First-principles data

| formula | space group | case | functional | surface energy [J m⁻²] |
|---|---|---|---|---|
| Al2ZnSiN4 | I-42m | (110) surface plane | r2SCAN | 2.44 |
| WTa2Dy2CaN6 | Pnma | (011) surface plane | r2SCAN | 1.58 |